With PBEsol on rescaled r2SCAN geometries, we obtain for an excess oxygen atom in a-Ta$_{39}$Al$_{14}$N$_{47}$ (single cell, highest saddle of the easiest percolating path, local environment Ta(2.01), Ta(2.03), Ta(2.11), Ta(2.45) Å, no ZPE) (remark: not checked against measurements; a most stable site has a host atom moved to another place, and a lower one may have been missed; a lower path may have been missed; for H in metallic glasses such barriers are mostly above the measured ones; a learned potential made the glass) an activation barrier for diffusion of 2.74 eV.

Calculations on a C atom (in C5H9O2; bonded to H and 2 C) of reacted acetylacetone (enol) (turned into C5H9O2 (with H from the slab, on Si)) on α-cristobalite SiO$_{2}$(101) bearing 4.9 Si-H bonds per nm² (θ = 0.61 nm⁻²) with HSE06 ΔSCF on r2SCAN+rVV10 geometries (remark: its lab check passed, but had no case like this; other products may be lower) yield a C 1s BE (vs. E$_{vac}$ of the adsorbate-free surface, one-point calibration to experiment) of 289.22 eV.